{"formula": "cubic Ni3Si", "sg": "#221", "case": "[110], [001] shear strain component = +2.25%", "xc": "GFN1-xTB (tight binding)", "lowest zone-centre optic mode frequency (negative when imaginary) [cm-1]": -63.25}
{"formula": "ScRuRhGa", "sg": "F-43m", "xc": "hybrid DFT (HSE06)", "lowest zone-centre optic mode frequency (negative when imaginary) [cm-1]": 184.8}
{"formula": "triclinic Bi4O7", "sg": "#2", "case": "+3% biaxial strain parallel to (100)", "xc": "DFT (PBEsol)", "lowest zone-centre optic mode frequency (negative when imaginary) [cm-1]": 42.09}
{"formula": "monoclinic BaPdTe2O6", "sg": "#15", "xc": "DFT (PBEsol)", "lowest zone-centre optic mode frequency (negative when imaginary) [cm-1]": 34.68, "mean electronic dielectric constant ε_∞": 4.553, "polarization-averaged long-wavelength refractive index": 2.134}
{"formula": "orthorhombic Hf4AuZn", "sg": "#65", "xc": "GAM", "lowest zone-centre optic mode frequency (negative when imaginary) [cm-1]": 81.04}
{"formula": "tetragonal CO2", "sg": "#136", "case": "at 6 GPa", "xc": "HSE06+D3", "lowest zone-centre optic mode frequency (negative when imaginary) [cm-1]": 148.8}
{"formula": "Hg5SSe4", "sg": "I4/mmm", "xc": "hybrid DFT (HSE06)", "lowest zone-centre optic mode frequency (negative when imaginary) [cm-1]": 21.96}
{"formula": "rhombohedral LiSmS2", "sg": "#166", "xc": "SevenNet-0 (machine-learned potential)", "lowest zone-centre optic mode frequency (negative when imaginary) [cm-1]": 76.75}